Calculated properties

At the MS0 level, Sr2Sb2Te (space group I4/mmm) (remark: doubtful: it includes the strain energy of another functional's geometry) shows a formation energy from the elements of -1.10 eV per atom.
At the optB88-vdW level, PdCo3SiGe3 (space group Cm) shows a density of states within about 0.4 eV of the Fermi energy of 0.590 states/eV per atom.
According to HSE, a (11-20) slab of LaBaTe2 (space group R-3m) (slab thickness = 9.3 Å) has a density of states within about 0.2 eV of the Fermi energy of 0.434 states/eV per atom.
At the PET-OMAD-S (machine-learned potential) level, the (101) surface of ScHf4Zn5 (space group P4/mmm) (9.6 Å film) shows a surface energy of 1.93 J m-2.